Simulation summary

* formation of [Ru(C$_{2}$H$_{7}$NO)$_{2}$(H$_{2}$O)$_{2}$]²⁺ from [Ru(C$_{2}$H$_{7}$NO)(H$_{2}$O)$_{4}$]²⁺ and C$_{2}$H$_{7}$NO with release of 2 H$_{2}$O in aqueous solution, ligand, in any protonation state: ethanolamine: DLPNO-CCSD(T)/CBS//B3LYP-D4 plus ωB97M-V/SMD solvation with no outer waters (remark: the same calculation in ωB97M-V/SMD missed its lab check; the method's mean absolute error on like measurements is 9.5 log units) lg K for complex formation at 25 °C 12.7
* the aqueous equilibrium [Au(C3H4N2)(H2O)3]³⁺ + C3H4N2 ⇌ [Au(C3H4N2)2(H2O)2]³⁺ + H2O, ligand, in any protonation state: imidazole: ωB97M-V/SMD//B3LYP-D4 with no outer waters (remark: this method missed its lab check; the method's mean absolute error on like measurements is 9.3 log units) lg K for complex formation at 25 °C 19.9, standard Gibbs free energy change for the reaction at 25 °C -113.9 kJ mol⁻¹